Calculated properties

Cd5Se4S in P3m1 by r2SCAN+rVV10 => hole mass (in the ab plane) 0.81 m_e
trigonal SrCaCuF₆ in P-31c by r2SCAN meta-GGA => hole mass (along c) 36 m_e
monoclinic ZnSbBO₅ in C2/c by r2SCAN meta-GGA => hole mass (at 6° from the normal to the bc plane) 1.4 m_e, hole mass (along b) 2.3 m_e, hole mass (at 6° from c) 5.7 m_e
tetragonal Mn₅Si₃O₁₂ in I4₁/a by r2SCAN+U => hole mass (in the ab plane) 15 m_e, hole mass (along c) 28 m_e
S2BrCl in P1 by r2SCAN+rVV10 => hole mass (at 14° from [1−11]) 1.6 m_e, hole mass (at 7° from [110]) 4.2 m_e, hole mass (at 24° from [1−1−1]) 9.7 m_e
rhombohedral KAg₂SbBr₆ in R3 by r2SCAN+rVV10 => hole mass (in the ab plane) 1.6 m_e, hole mass (along c) 1.1 m_e
tetragonal FrLiZnSe₂ in I-4m2 by r2SCAN+rVV10 => hole mass (in the ab plane) 1.0 m_e, hole mass (along c) 2.5 m_e
monoclinic FeO(SO₄) in C2/c by r2SCAN+U => hole mass (at 11° from the normal to the bc plane) 6.1 m_e, hole mass (at 11° from c) 13 m_e, hole mass (along b) 19 m_e